First-principles data

According to PBE+D3(BJ), a sheet of CuSnO2 [P4mm] (4 layers) (remark: doubtful) has an electron work function of 5.03 eV.